DFT results

rutile TiO2 (P42/mnm), Rh on Ti's site, charge +1, spin 1, about Cs symmetry, nucleus: Ti with 6 O at 1.92 to 2.04 Å, 2.99 Å from the atom with the most spin, mean of 2 alike by HSE06 (remark: hardly checked against measurements for such a metal) => ⁴⁷Ti isotropic hyperfine coupling constant 0.52 MHz, ⁴⁷Ti anisotropic hyperfine coupling b (A∥ = a + 2b) -0.15 MHz
periclase (magnesium oxide), Ti–Sc complex (Ti_Mg–Sc_Mg), charge +1, spin 1, about C2v symmetry, nucleus: Ti with 6 O at 2.13 to 2.16 Å, part of the defect and with the most spin by HSE06 (remark: transition-metal guests' couplings missed their lab check; much of the isotropic part may be the PAW potential's error; the orbital term is left out, and may be large) => ⁴⁷Ti isotropic hyperfine coupling constant 35.8 MHz
wurtzite AlN (P63mc), Mg on Al's site next to Ti on Al's site, charge -1, spin 1/2, about Cs symmetry, nucleus: Ti with 4 N at 1.90 to 2.09 Å, part of the defect and with the most spin by r2SCAN on HSE06 geometries (remark: transition-metal guests' couplings missed their lab check; much of the isotropic part may be the PAW potential's error; the orbital term is left out, and may be large; in a test radical the isotropic part was over 25% off the all-electron value) => ⁴⁷Ti isotropic hyperfine coupling constant 25.2 MHz
monoclinic zirconium dioxide, Ti–Hf complex (Ti_Zr–Hf_Zr), charge -2, spin 1, about C1 symmetry, nucleus: Ti with 7 O at 2.15 to 2.34 Å, part of the defect and with the most spin by DD-PBE0 on HSE06 geometries (remark: transition-metal guests' couplings missed their lab check; much of the isotropic part may be the PAW potential's error; the orbital term is left out, and may be large) => ⁴⁷Ti isotropic hyperfine coupling constant 37.8 MHz